Computed values

* Rh3Bi2S2 (C2/m): PBE electronic DOS in a window of about ±0.4 eV centered on the Fermi energy 0.503 states/eV per atom
* ZrMoS4 (P-6m2): GFN1-xTB (tight binding) (remark: doubtful: it relaxed to a cell whose proportions differ from the given one's by over 8%) electronic DOS in a window of about ±0.4 eV centered on the Fermi energy 0.219 states/eV per atom, arithmetic mean of the Voigt and Reuss shear moduli 20.28 GPa, isotropic Young's modulus in the Voigt–Reuss–Hill (VRH) scheme 53.99 GPa, single-crystal elastic constant C11 128.2 GPa, single-crystal elastic constant C12 54.92 GPa, single-crystal elastic constant C13 16.97 GPa
* WMo3N4 (P-6m2), neutral vacancy on the molybdenum sublattice (V_Mo) (site 1 of 2), supercell of 32 atoms: vdW-DF electronic DOS in a window of about ±0.4 eV centered on the Fermi energy 0.382 states/eV per atom
* merenskyite (PdTe2), neutral vacancy on the tellurium sublattice (V_Te), supercell of 27 atoms: PBEsol electronic DOS in a window of about ±0.4 eV centered on the Fermi energy 0.496 states/eV per atom
* HfZr2TiN4 (P2/m): PBEsol electronic DOS in a window of about ±0.4 eV centered on the Fermi energy 0.349 states/eV per atom
* silver subfluoride (Ag2F) (P-3m1), silver-site sodium (Na_Ag), 5.56% Na-doped: r²SCAN+D3(BJ) (remark: doubtful: the k-mesh, or the interpolation on it, may be too coarse) electronic DOS in a window of about ±0.4 eV centered on the Fermi energy 0.106 states/eV per atom
* NiSi (Pmmn): r²SCAN electronic DOS in a window of about ±0.4 eV centered on the Fermi energy 0.263 states/eV per atom
* TiP-type ZrAs, arsenic-site silicon (Si_As) (site 1 of 2), 1 out of 16: r²SCAN electronic DOS in a window of about ±0.4 eV centered on the Fermi energy 0.342 states/eV per atom
* Si2GeSn (P3m1): PBE electronic DOS in a window of about ±0.4 eV centered on the Fermi energy 0.094 states/eV per atom
* Ni3Zn3Ge2 (Pmm2): r²SCAN electronic DOS in a window of about ±0.4 eV centered on the Fermi energy 0.402 states/eV per atom
* SnSb2Se2Te2 (R-3m), tin-site gallium (Ga_Sn), 1 out of 4: PBEsol electronic DOS in a window of about ±0.4 eV centered on the Fermi energy 0.393 states/eV per atom
* NbS2, neutral Nb vacancy in a sheet, 36-atom cell: PBE electronic DOS in a window of about ±0.4 eV centered on the Fermi energy 0.300 states/eV per atom
* Zr3MoC4 (C2/m), Sc substituting for Zr (site 2 of 2), 8.33% Sc: SCAN electronic DOS in a window of about ±0.4 eV centered on the Fermi energy 0.295 states/eV per atom
* WC-type NbN (P-6m2), ε_biaxial = +0.75%, strain plane (0001): PBEsol electronic DOS in a window of about ±0.4 eV centered on the Fermi energy 0.139 states/eV per atom
* MgHfB4 (Pmmm): r²SCAN electronic DOS in a window of about ±0.4 eV centered on the Fermi energy 0.201 states/eV per atom
* SrCu4As2 (R-3m): PBE electronic DOS in a window of about ±0.4 eV centered on the Fermi energy 0.229 states/eV per atom